a neutral Mn atom interacting with a neutral Kr atom in vacuum (lowest state found, impact parameter b = 0, vs. Ecm) was studied in scalar-relativistic r2SCAN (remark: not checked against measurements), where its distance of closest approach (at 1 eV) equals 2.345 Å, its distance of closest approach (at 3 eV) equals 1.969 Å, its distance of closest approach (at 10 eV) equals 1.634 Å, its distance of closest approach (at 30 eV) equals 1.334 Å, its distance of closest approach (at 100 eV) equals 1.040 Å and its distance of closest approach (at 300 eV) equals 0.804 Å.

initially bare monoclinic ZrO2(-111), after replacing 1.5 O per nm² by 2 Br each (1.33 nm² cell) was studied in RPBE//r2SCAN+rVV10, where its shift of the vacuum level from the unmodified surface (against the potential deep in the slab) equals 0.77 eV.

Within r2SCAN+rVV10, Zr-substituted Al0.75Sc0.25N in the zinc blende structure, 6.25% of cation sites, charge-balanced by empty cation sites (2.08% of cation sites) (0 GPa, Al32Sc12Zr3N48 quasirandom supercell, single configuration) (remark: not checked against measurements) is found to have a lattice constant a of 4.536 Å.

Within RPBE, a single Rh adatom on a 1-ML pseudomorphic Rh film on Cu(111) (remark: the same calculation in r2SCAN+rVV10 missed its lab check on metal adatoms; the added element's arrangement is assumed) is found to have an adsorption energy from the free atom (negative if bound) of -3.587 eV.

Within rev-vdW-DF2, the surface reaction CH3CHCH_ads → CH2CHCH_ads + H_ads on C54-type TiSi2(131) terminated by both Si and Ti atoms (axis convention a < b < c) is found to have a C-H distance in the transition state (breaking bond) of 1.67 Å, a magnitude of the transition state's imaginary frequency (rigid slab) of 721 cm-1, a net Bader charge on the adsorbate in the transition state of -1.47 e and a zero-point correction to the forward barrier of -0.11 eV.

Within PBEsol + Boltzmann transport, Zr4Al3 (space group P6/mmm, no. 191) (remark: the same calculation in r2SCAN missed its lab check) is found to have a phonon-limited resistivity at 673 K (along a) of 79.8 μΩ cm, a phonon-limited resistivity at 673 K (along c) of 40.1 μΩ cm and a phonon-limited resistivity at 673 K (averaged over directions) of 60.0 μΩ cm.

Within RPBE//rev-vdW-DF2, a Me-amd overlayer on the mixed Co/Si-terminated (100) face of CoSi (1.56 nm² cell, Me-amd: N,N'-dimethylacetamidinate) (remark: not checked against measurements; at best metastable in rev-vdW-DF2; a forced packing, past saturation) is found to have a mean formation energy per adsorbate (4.5 per nm², against CH4(g), NH3(g) and H2(g)) of 6.38 eV.

Within r2SCAN+rVV10, the reaction Mo(NMe2)4 → C8H23MoN4* + H* (by C-H scission; Mo(NMe2)4 = tetrakis(dimethylamido)molybdenum) at a full inhibitor layer of acetylacetone (enol) (bound by Hacac → C5H7O2* + ½ H2; 3.3 per nm²) on pristine Mo(110) (1.54 nm² surface unit cell) (remark: an unconfirmed saddle) is found to have a Bader charge of the reacting C atom at the transition state of 0.44 e and a Bader charge of the reacting H atom at the transition state of -0.28 e.

A Cl atom (in Cl4MoO; bonded to Mo, and to Hf of the surface) of reacted MoOCl4 (split into Cl3MoO (on O) and Cl (on Hf)) on non-crystalline HfO2 carrying 6.7 OH per nm² of surface (areal coverage of 0.84 per square nanometer) was studied in HSE06 ΔSCF on r2SCAN+rVV10 geometries (remark: its lab check passed, but had no case like this; one small patch, and a learned potential made the glass; other products may be lower), where its core-level Cl 2p3/2 binding energy (from the vacuum level of the adsorbate-free surface, calibrated to one measured line) equals 202.88 eV.

Within r2SCAN+rVV10, the band of the antisymmetric C-H stretch of CH3 bonded to N (4 modes per cell) at the reacting site after the step O-H* + O-Hf(NEtMe)3* → (O)2Hf(NEtMe)2* + HNEtMe (earlier: Hf(NEtMe)4 binds at O-H and loses NEtMe as HNEtMe) on amorphous SiO2 with 4.1 OH per nm² (1.5 nm² cell) (remark: such values missed their lab check in r2SCAN+rVV10; one small patch, and a learned potential made the glass; the product may have lower forms) is found to have a harmonic wavenumber (intensity-weighted mean) of 3011 cm-1, an anharmonic wavenumber (Morse estimate) of 2877 cm-1 and a harmonic wavenumber with D in place of H of 2228 cm-1.

Within r2SCAN ΔSCF on r2SCAN+rVV10 geometries, a surface N atom (bonded to 3 Si; 3.6 Å below the adsorbate-free surface's top heavy atom) beside reacted MeSO3H (split into CH3O3S (on Si) and H (on N)) on amorphous Si3N4 (NH2: 4.3 nm⁻², NH: 4.3 nm⁻²) (areal coverage of 0.86 per square nanometer) (remark: its lab check passed, but had no case like this; one small patch, and a learned potential made the glass; the surface is metastable, as it has a lower form; other products may be lower) is found to have a core-level N 1s binding energy (from the vacuum level of the adsorbate-free surface, calibrated to one measured line) of 401.18 eV, a core-level N 1s binding-energy shift (relative to the substrate's own line) of 0.16 eV, an initial-state part of the N 1s shift (relative to the substrate's own line) of 0.37 eV and a final-state (screening) part of the N 1s shift (relative to the substrate's own line) of -0.21 eV.

Within LC-ωPBE + transition-state theory with a kT/h prefactor, a C dangling bond back-bonded to three Si atoms near the interface of SiO2 on the polar (0001) and (000-1) faces of 4H-SiC (0.8 Å into the 4H-SiC from interface 2, the C face, (000-1), of 4H-SiC against SiO2, total charge 0, reaction: C• + H2 → C-H + H) (remark: one path at one site in one model; the same calculation in HSE06 missed its lab check) is found to have a log10 of the zero-point-corrected forward rate per second (at 125 °C) of 4.1, a log10 of the zero-point-corrected forward rate per second (at 400 °C) of 8.0, a log10 of the zero-point-corrected reverse rate per second (at 125 °C) of 4.1 and a log10 of the zero-point-corrected reverse rate per second (at 400 °C) of 8.0.

Within PBEsol ΔSCF on r2SCAN+rVV10 geometries, a surface Al atom (bonded to 3 O, and to Cl of the adsorbate; 0.5 Å above the adsorbate-free surface's top heavy atom) beside intact adsorbed BCl3 on bare α-Al2O3(0001) (coverage 0.73 per nm²) (remark: its lab check passed, but had no case like this; its calibration, in a metal, may not carry over; at best metastable, as a reacted form is lower; a bond of the surface opens) is found to have a core-level Al 2p3/2 binding energy (from the vacuum level of the adsorbate-free surface, calibrated to one measured line) of 79.42 eV.

Al on Ge's site next to interstitial F in diamond-cubic Ge (space group Fd-3m) (at the measured lattice, charge 0, atom: Al with 1 F at 1.74 Å and 3 Ge at 2.41 to 2.42 Å, part of the defect) was studied in PBEsol ΔSCF on r2SCAN geometries (remark: such values missed their lab check, which had only other elements; one k-point can split like atoms by about 0.3 eV), where its core-level Al 2p binding-energy shift (relative to Al on Ge's site at charge -1) equals 0.82 eV.

Within transition-state theory on PBEsol, a lone iridium adatom at a B step on Ir(111) whose edge has manganese in every second site (remark: the same calculation in r2SCAN+rVV10 missed its lab check on barriers; the adatom is metastable, as it's lower once it enters or rearranges the surface; the added element's arrangement is assumed) is found to have a rate per path of descending the step by a hop (25 °C) of 1.2 s⁻¹, a rate per path of descending the step by a hop (100 °C) of 350 s⁻¹, a rate per path of descending the step by a hop (250 °C) of 220000 s⁻¹ and a rate per path of descending the step by a hop (400 °C) of 7.8e+06 s⁻¹.

an O vacancy holding one H in amorphous In-Ga oxide (In:Ga = 3:1) (mean over 3 sites with 4 In around the site, Fermi level at the conduction band minimum, against ½O2 and ½H2) was studied in hybrid DFT (HSE06) (remark: a learned potential made the glass; not checked against measurements; some of its traps are shallow in r2SCAN, and may ionise in a larger cell), where its formation energy (charge -1) equals 5.07 eV.